Task: estimate the r²SCAN result for a tungsten dopant on a titanium site (W_Ti) in Ti-Nb compound TiNb₅ (C2/m) (on 1 of 4 sublattice sites).
Answer: density of states N(E) averaged over approximately EF ± 0.4 eV 1.356 states/eV per atom

Q: What does r²SCAN give for Ni5Cu2 (C2/m)?
A: The density of states N(E) averaged over approximately EF ± 0.4 eV is 1.018 states/eV per atom, the degree of spin polarisation around EF is -68.60 % and the max. atomic spin moment ms is 0.735 μ_B.